DFT results

| formula | symmetry | method | result |
|---|---|---|---|
| NaCr(CO3)2 | R-3 | r2SCAN+U | avg. Bader vol. (Na) 8.1 Å³; avg. Bader vol. (Cr) 7.8 Å³; avg. Bader vol. (C) 3.0 Å³; avg. Bader vol. (O) 13.3 Å³ |
| palladium telluride Pd5Te | C2/m, no. 12 | r2SCAN | C_abs/V of a small sphere in water (400–700 nm) 19 μm²/μm³; C_abs/V of a small sphere in water (700–1350 nm) 4.8 μm²/μm³ |